Calculated properties

Q: What does r2SCAN+rVV10 give for one K atom on suspended graphene containing a single C vacancy (where it lands) (remark: this method missed its lab check)?
A: The distance from the sheet's mid-plane is 2.45 Å.

Q: What does r²SCAN give for an In atom (neighbours O at 2.13, 2.17, 2.18, 2.21, 2.21 and 2.24 Å; nearest metal Zn at 2.96 Å; 4.85 Å from the defect) at an O vacancy (charge +1; the missing O was bonded to 1 In and 3 Zn; nearest metals In at 2.2 Å, Zn at 2.2 Å, Zn at 2.3 Å, Zn at 2.5 Å and Zn at 3.7 Å) in amorphous In-Ga-Zn oxide (In:Ga:Zn = 2:1:2) (remark: not checked against measurements; a learned potential made the glass; it may ionize in a larger cell; this method's Ga and In couplings were 30 to 70% too small in two measured radicals; the isotropic part lacks core polarization; this form is never the stable one in HSE06)?
A: The isotropic hyperfine parameter a for In-115 is 124 MHz, the smallest-magnitude eigenvalue of the In-115 hyperfine matrix is 123 MHz, the principal value of A(¹¹⁵In) with the second-largest magnitude is 124 MHz and the ¹¹⁵In A-tensor principal value (largest by absolute value) is 125 MHz.

Task: estimate the HSE06 on r2SCAN geometries result for an H atom (of a hydroxyl; nearest O at 0.995 and 1.73 Å; its O has Ga at 1.87 Å (which has 5 O), In at 2.10 Å (6 O)) at interstitial H (charge +1; as a hydroxyl; nearest metals Ga at 2.3 Å, In at 2.6 Å, Ga at 2.6 Å, Zn at 2.7 Å and Ga at 2.9 Å) in amorphous InGaZnO4 (a-InGaZnO4) (remark: such values missed their lab check, which had only other elements; a learned potential made the glass).
Answer: nuclear quadrupole coupling constant C_Q of ²H 0.204 MHz and asymmetry η_Q of the quadrupole coupling tensor 0.12

Q: What does ωB97M-V/SMD//B3LYP-D4 with 12 explicit outer waters give for [Mn(OH)(H2O)5]²⁺(aq) (octahedral, quintet) (remark: a structure keeps a stray imaginary mode)?
A: The mean total outer-water charge ⟨Q_IAO⟩ is 0.65 e.

Q: What does PBE0-D3(BJ)//ωB97X-D3(BJ) give for the reaction IrO2F2(g) + e⁻ → IrOF2⁺(g) + O(g) + 2e⁻ (remark: not checked against measurements)?
A: The minimum energy thermochemically required for the reaction at 0 K is 13.63 eV.

Q: What does r2SCAN molecular dynamics give for one impact of a neutral 15 eV Ar atom on clean (111)-oriented copper surface (incident along the normal, aimed at a point 0.1 Å from the middle of the widest gap between the top atoms, on a line that passes 1.36 Å from Cu at the top and 1.47 Å from Cu at the top, slab at 0 K) (remark: one trajectory, not a mean)?
A: The final kinetic energy of the remaining atoms after 217 fs is 6.23 eV, the ΔE_pot at end of run (217 fs) is 3.00 eV and the dissipated energy E_diss from damping that mimics the surrounding solid (end of run, 217 fs) is 3.51 eV.

Task: estimate the B2GP-PLYP-D3(BJ)//ωB97X-D3(BJ) result for the gas-phase electron-impact dissociative ionization MnI(CO)5 + e⁻ → CO⁺ + MnI(CO)4 + 2e⁻ (remark: not checked against measurements).
Answer: minimum energy thermochemically required for the reaction at 0 K 15.53 eV

Task: estimate the HSE06 on r2SCAN geometries result for an O atom (bonded to 3 In and 1 Ga; to 2 In and 2 Zn without the defect; 3.56 Å from the defect) at interstitial H (charge -1; as a hydroxyl; nearest metals In at 2.5 Å, In at 2.6 Å, In at 2.7 Å, Zn at 2.8 Å and In at 2.8 Å) in amorphous In-Ga-Zn oxide (In:Ga:Zn = 3:1:1) (remark: such values missed their lab check; a learned potential made the glass; metals trap two of the electrons, and in HSE06 such forms are almost never as stable as charge +1; includes a lasting rearrangement of the glass).
Answer: NQCC C_Q for ¹⁷O -2.13 MHz

Task: estimate the ωB97M-V//ωB97X-D3(BJ) result for the gas-phase oxidative addition Rh(hfac)(CO)2 + H2 → RhH2(hfac)(CO)2 (hfac: hexafluoroacetylacetonate) (remark: this method missed its lab check on transition metals' reaction enthalpies).
Answer: ΔH_rxn at 298 K 37.0 kJ/mol, Gibbs free energy of reaction at 100 °C and 1 bar 75.4 kJ/mol, Gibbs free energy of reaction at 200 °C and 1 bar 86.3 kJ/mol, Gibbs free energy of reaction at 300 °C and 1 bar 97.3 kJ/mol and Gibbs free energy of reaction at 400 °C and 1 bar 108.5 kJ/mol

Q: What does LAK on r2SCAN geometries give for an O atom (bonded to 4 In at 2.06 to 2.52 Å) in amorphous In2O3 (defect-free, quenched sample 4) (remark: such values missed their lab check; a learned potential made the glass; the sign means little, as η is near 1)?
A: The NQCC C_Q for ¹⁷O is 3.14 MHz.

Task: estimate the transition-state theory on optB88-vdW//r2SCAN+rVV10 result for MoF6 adsorbed on a full inhibitor layer of bis(dimethylamino)dimethylsilane (bound by SiMe2(NMe2)2 → SiC4H12N* + C2H6N*; 1.1 per nm²) on clean (100) surface of TiN (1.78 nm² cell) (remark: not checked against measurements; its electronic state is in doubt; with estimated vibrations).
Answer: Arrhenius E_a for molecular desorption at 400 °C 4.49 eV, log10 k_des (k_des in s⁻¹) for desorption of the intact molecule at 250 °C -25.5, log10 k_des (k_des in s⁻¹) for desorption of the intact molecule at 400 °C -15.9 and log10 k_des (k_des in s⁻¹) for desorption of the intact molecule at 550 °C -9.7

Task: estimate the r2SCAN+rVV10 result for an inhibitor layer of butylphosphonic acid (bound by BuPO3H2 → PC4H10O3* + H*) on clean C54-TiSi2(001) (1.57 nm² cell) (remark: this method missed its lab check on layers' densities and losses; sensitive to the site; the slab has a lower form).
Answer: differential reaction energy per molecule between coverages of 0 and 0.6 nm⁻² -3.53 eV, differential reaction energy per molecule between coverages of 0.6 and 1.3 nm⁻² -3.64 eV, differential reaction energy per molecule between coverages of 1.3 and 1.9 nm⁻² -3.10 eV, differential reaction energy per molecule between coverages of 1.9 and 2.6 nm⁻² -3.11 eV, differential reaction energy per molecule between coverages of 2.6 and 3.2 nm⁻² -2.91 eV and differential reaction energy per molecule between coverages of 3.2 and 3.8 nm⁻² -2.49 eV

Task: estimate the B2GP-PLYP-D3(BJ)//ωB97X-D3(BJ) result for the electron-induced loss of a singly charged hydrogen cation from gas-phase SiH2FI leaving neutral SiHFI and 2 free electrons (remark: not checked against measurements).
Answer: minimum energy thermochemically required for the reaction at 0 K 17.36 eV

Q: What does ωB97M-V/SMD//B3LYP-D4 give for nucleophilic cleavage of the Si–Cl bond in Si(SiH3)3–Cl (a cluster model for Si following a halogen etch) by the F⁻ anion in aqueous media (2 further explicit waters, etchant at 1 mol/L, associative path) (remark: this method missed its lab check)?
A: The electronic energy of the reactant complex relative to the isolated reactants is -32.1 kJ/mol, the relative electronic energy of the adduct intermediate (separated reactants set to zero) is -100.1 kJ/mol and the electronic energy of the exit-channel complex relative to the separated-reactant asymptote is -108.9 kJ/mol.

Q: What does transition-state theory on RPBE with PBEsol's prefactor give for an isolated ruthenium adatom on the (0001) surface of titanium subjected to 1.5% tensile biaxial strain (remark: not checked against measurements)?
A: The jump rate per path along the easiest diffusion direction at 25 °C is 1.3e+08 s⁻¹, the jump rate per path along the easiest diffusion direction at 100 °C is 9.6e+08 s⁻¹, the jump rate per path along the easiest diffusion direction at 250 °C is 9e+09 s⁻¹ and the jump rate per path along the easiest diffusion direction at 400 °C is 3.1e+10 s⁻¹.

Task: estimate the PBE0-D3(BJ)//ωB97X-D3(BJ) result for gaseous Hthd (name: 2,2,6,6-tetramethyl-3,5-heptanedione (enol)) (remark: this method's mean absolute error is over its lab check's limit; more diffuse functions might bind the anion more; the ion is at best metastable; a dipole-bound anion wouldn't show in this basis).
Answer: electron affinity (adiabatic) 0.10 eV

Task: estimate the r2SCAN ΔSCF on HSE06 geometries result for an O atom (bonded to 1 Ga at 1.83 Å and 2 In at 2.02 to 2.21 Å; 2.8 Å from the defect's centre; 5.1 Å into the amorphous InGaZnO4 from the interface) at an O vacancy (charge +2; 5.2 Å into the amorphous InGaZnO4 from the interface) in a stack of amorphous InGaZnO4 with an amorphous HfO2 overlayer (remark: atoms' shifts narrowly missed their lab check; one small model of the interface; includes a wider rearrangement of the stack; atoms move off their sites).
Answer: O 1s XPS peak shift toward higher binding energy from the average position inside the amorphous InGaZnO4 before the defect is introduced 0.15 eV

Task: estimate the r2SCAN + dilute-defect thermodynamics result for a vacant Al site in monoclinic Mo3Al8 (C2/m, monoclinic) (the 4i Al site whose nearest neighbor is Al at 2.65 Å, cell with β = 101°) (remark: not checked against measurements).
Answer: low-temperature effective formation energy at exact stoichiometry 2.17 eV

Q: What does harmonic transition-state theory on rev-vdW-DF2 give for the reaction chain-C6* → CCCC* + C2* on Al-terminated γ-TiAl(110) (chain-C6: a chain of bare carbon atoms) (remark: this method missed its lab check on barriers)?
A: The log₁₀ of the forward rate constant k_f (s⁻¹) at 200 °C is 2.7, the log₁₀ of the forward rate constant k_f (s⁻¹) at 300 °C is 4.6, the log₁₀ of the forward rate constant k_f (s⁻¹) at 400 °C is 5.9 and the base-10 logarithm of the per-site reverse rate constant in s⁻¹ at 300 °C and unit coverages is 8.9.

Q: What does rev-vdW-DF2 give for monolayer MoS2 sandwiched between two WS2 monolayers in the AbA BaB AbA configuration (sites lettered from the bottom, anions in capitals, strained to a common lattice) (remark: not checked against measurements)?
A: The energy of the valence band top measured from the vacuum level above is -5.526 eV and the conduction band minimum relative to the top vacuum level is -4.407 eV.

Task: estimate the PBE0-D3(BJ) on r2SCAN+rVV10 geometries result for one CH4 molecule in amorphous SiO2 of low density (at one cell's bottleneck, in a ring of 9 Si and 9 O atoms, centred 2.62 Å from the nearest atom of the undisturbed glass, closest contact H to O 2.24 Å) (remark: not checked against measurements; the glass is a bond-switching model).
Answer: permeation activation energy E_P (maximum along the most favorable pathway through the glass, measured from the free gas) 0.03 eV and overall diffusion barrier along the optimal minimum-energy path (MEP) through the glass, referenced to the lowest-energy site 0.35 eV

Q: What does r²SCAN give for a free-standing (100) nanofilm (thickness 0.22 nm) of cubic CoSi (P2_13, cubic) (4 atomic layers, both faces Co/Si-terminated and cut 0.87 Å above the next Co/Si layer) (remark: not checked against measurements; the relaxation wasn't fully converged; magnetic here, unlike the bulk, perhaps spuriously)?
A: The formation energy per atom relative to the parent bulk crystal at 0 K is 1.166 eV atom⁻¹ and the surface excess energy based on nominal area at 0 K is 1.95 J/m2.

Task: estimate the optB88-vdW//rev-vdW-DF2 result for the bond scission of adsorbed MoOBr2 that gives MoBr2* and O* on molybdenum (110) (remark: this method puts whole depositions too far uphill).
Answer: ΔE_rxn (species adsorbed separately) -0.79 eV

Q: What does LDA give for polar orthorhombic (Pca21) HfO2 with Ba on 3.12% of the cation sites and compensating vacancies on 1.56% of the O sites ((001) film at 0% biaxial strain, one quasi-random Hf31BaO63 cell, uniform polarization reversal with oxygen crossing the cation planes, through Pbcm) (remark: the same calculation in r2SCAN+rVV10 missed its lab check; real films switch at far lower fields)?
A: The E_c (intrinsic, max. path slope, forward) is 21.4 MV/cm and the theoretical intrinsic coercivity from the steepest slope of the polarization-reversal path, backward is 19.7 MV/cm.